TiPtPdFeO6 (space group Cccm, #66) by r2SCAN+U → magnetic moment per atom 0.00 μ_B/atom
ZnB4N4 (space group P-3m1) by r2SCAN+rVV10, for the best-conducting or the mean polarisation → interband onset energy (interband ε₂ = 1, best-conducting or average polarisation) 2.40 eV, energy of the lowest-lying plasmon mode for the most conducting or the mean polarization 1.49 eV
ZnMgSrTeO6 (space group P-3, #147) by HSE06 hybrid DFT → computed minimum direct energy gap 4.49 eV
ordered GeSe0.75S0.25 (space group R3m, #160), temperature: 600, bands: hse06, carriers: holes, doping: 19 by perturbation theory (r2SCAN) → ε∞ (AMSET input) 15.4
Sc6ZnN4 (space group I4/mmm, #139) by r2SCAN meta-GGA → incompressibility 146 GPa
AlBe4PSe4 (space group Cmc21, #36) by HSE06 hybrid DFT → magnetic moment per atom 0.00 μ_B/atom
scandium orthoaluminate (space group R3c, #161) by HSE06 hybrid DFT → computed E_gap 6.65 eV
Mn4Fe3 (space group P6/mmm) by r2SCAN meta-GGA → shear elastic modulus 78 GPa, elastic modulus 185 GPa